DFT results

We ran r2SCAN on a H–Nb defect pair (H_i–Nb_W) in 2H-tungsten diselenide in P63/mmc, hexagonal (2H polytype, at the measured lattice, charge 0, C2v symmetry, local vibrational mode: the 3rd highest of 4) and found that its change in harmonic wavenumber upon deuteration at the defect's H site is -232.6 cm^-1 and its harmonic isotopic frequency ratio ω_H/ω_D (D substituted for the H atom of the defect) is 1.408.

We ran r2SCAN on an O–Si defect pair (O_i–Si_Ge) in Ge (germanium) (at the measured lattice, charge 0, Cs symmetry, local vibrational mode: the 3rd highest of 4, mainly a stretch of Ge-Si) and found that its harmonic vibrational frequency shift on substituting ³⁰Si for the defect's ²⁸Si is -11.1 cm^-1.

We ran r2SCAN on a H–C defect pair (H_i–C_As) in cubic boron arsenide (charge -1, C3v symmetry, local vibrational mode: the highest of 7 found about its light atoms, mainly a stretch of B-H) (remark: further local modes may be missing; rough, as the stretch pulls hard on its neighbours) and found that its change in harmonic wavenumber upon deuteration at the defect's H site is -561.3 cm^-1, its harmonic isotopic frequency ratio ω_H/ω_D (D substituted for the H atom of the defect) is 1.350 and its harmonic frequency shift Δω for ¹⁰B relative to ¹¹B at a boron site 1.21 Å away from the defect's hydrogen is 9.2 cm^-1.

When an O–C defect pair (O_As–C_As) in AlAs (aluminum arsenide) (charge 0, Cs symmetry, local vibrational mode: the highest of 12 found about its light atoms, mainly a stretch of Al-C) is calculated with r2SCAN (remark: further local modes may be missing), the Δω_harm (¹²C→¹³C at defect C) is -21.7 cm^-1.

When a N–Mg defect pair (N_O–Mg_Hf) in HfZrO4 (HZO) in Pc, monoclinic (polar orthorhombic phase, Hf and Zr in alternate (001) planes, charge +3, at a 3-fold site of O, C1 symmetry, local vibrational mode: the highest of 3) is calculated with r2SCAN (remark: its lab check passed, but had no case like this), the harmonic ¹⁴N → ¹⁵N isotope shift for the defect N atom is -23.9 cm^-1.

When interstitial H next to interstitial N in wurtzite AlN in P63mc (charge +1, C1 symmetry, local vibrational mode: the 3rd highest of 4, mainly a stretch of N-N) is calculated with r2SCAN, the harmonic ¹⁴N → ¹⁵N isotope shift for the defect N atom is -21.8 cm^-1 and the ¹⁴N → ¹⁵N isotope shift of the harmonic frequency for an N atom 1.35 Å from the defect N atom is -19.7 cm^-1.

We ran r2SCAN on a N–Si defect pair (N_i–Si_Ga) in GaN (gallium nitride) (charge +1, Cs symmetry, local vibrational mode: the 4th highest of 11) (remark: may lie within the host's longitudinal optical band) and found that its harmonic vibrational frequency shift on substituting ³⁰Si for the defect's ²⁸Si is -3.0 cm^-1.

When a Li–Cu defect pair (Li_i–Cu_Zn) in ZnO (zinc oxide) (charge +1, C1 symmetry, local vibrational mode: the 2nd highest of 2, mostly of atoms other than the defect's Li, in a phonon gap) is calculated with r2SCAN (remark: its lab check passed, but had no case like this), the harmonic isotopic shift on replacing ¹⁶O with ¹⁸O at a site 1.88 Å from the defect's Li is -9.2 cm^-1.

We ran r2SCAN on a N–C defect pair (N_S–C_S) in 2H-tungsten disulfide in P63/mmc, hexagonal (2H polytype, at the measured lattice, charge -1, C3v symmetry, local vibrational mode: the 4th highest of 4, shared by the defect's C and N) (remark: may lie within the host's longitudinal optical band) and found that its harmonic ¹⁴N → ¹⁵N isotope shift for the defect N atom is -5.4 cm^-1 and its Δω_harm (¹²C→¹³C at defect C) is -3.9 cm^-1.

We ran r2SCAN on Si on Y's site next to a vacancy of O in cubic Y2O3 in Ia-3 (charge -3, C1 symmetry, local vibrational mode: the only one, mainly a stretch of O-Si) (remark: its lab check passed, but had no case like this) and found that its harmonic vibrational frequency shift on substituting ³⁰Si for the defect's ²⁸Si is -4.5 cm^-1 and its harmonic isotopic shift on replacing ¹⁶O with ¹⁸O at a site 1.77 Å from the defect's Si is -27.2 cm^-1.

We ran r2SCAN on a H–O defect pair (H_i–O_P) in GaP (gallium phosphide) (charge 0, C3v symmetry, local vibrational mode: the highest of 4, mainly a stretch of Ga-H) (remark: the cell may be too small) and found that its change in harmonic wavenumber upon deuteration at the defect's H site is -615.6 cm^-1 and its harmonic isotopic frequency ratio ω_H/ω_D (D substituted for the H atom of the defect) is 1.406.

We ran r2SCAN on a N–F defect pair (N_O–F_O) in rutile germanium dioxide (charge 0, C2v symmetry, local vibrational mode: the highest of 2) (remark: its lab check passed, but had no case like this; may lie within the host's longitudinal optical band) and found that its harmonic ¹⁴N → ¹⁵N isotope shift for the defect N atom is -24.7 cm^-1.

When Y on Ti's site next to interstitial H in anatase TiO2 in I41/amd (charge 0, C1 but nearly Cs symmetry, local vibrational mode: the highest of 2, mainly a stretch of O-H) is calculated with r2SCAN, the change in harmonic wavenumber upon deuteration at the defect's H site is -992.0 cm^-1, the harmonic isotopic frequency ratio ω_H/ω_D (D substituted for the H atom of the defect) is 1.375 and the harmonic isotopic shift on replacing ¹⁶O with ¹⁸O at a site 0.97 Å from the defect's H is -11.4 cm^-1.

We ran r2SCAN on a H–H defect pair (H_i–H_i) in CuAu-type GaInAs2 (In and Ga in alternate (001) planes (the real alloy is mostly random), charge 0, Cs symmetry, local vibrational mode: the 3rd highest of 4, mainly a rattling of the whole H2 molecule) and found that its harmonic isotopic wavenumber shift for H → D substitution at both H sites of the defect is -176.1 cm^-1 and its H/D wavenumber ratio in the harmonic approximation on deuteration of both of the defect's hydrogen atoms is 1.402.

When a Sr–Si defect pair (Sr_La–Si_La) in A-lanthanum oxide (charge -2, C1 symmetry, local vibrational mode: the 2nd highest of 2, mainly a stretch of O-Si) is calculated with r2SCAN (remark: its lab check passed, but had no case like this; the structure may be metastable in r2SCAN), the harmonic vibrational frequency shift on substituting ³⁰Si for the defect's ²⁸Si is -8.0 cm^-1 and the harmonic isotopic shift on replacing ¹⁶O with ¹⁸O at a site 1.72 Å from the defect's Si is -21.2 cm^-1.

When a H–H defect pair (H_i–H_i) in 3C-silicon carbide in F-43m, cubic (3C polytype, charge 0, Cs symmetry, local vibrational mode: the 2nd highest of 5, mainly a stretch of Si-H) is calculated with r2SCAN, the harmonic isotopic wavenumber shift for H → D substitution at both H sites of the defect is -641.5 cm^-1, the H/D wavenumber ratio in the harmonic approximation on deuteration of both of the defect's hydrogen atoms is 1.396 and the ²⁸Si→³⁰Si isotope shift of the harmonic frequency for one Si atom 1.47 Å from the defect's H is -1.5 cm^-1.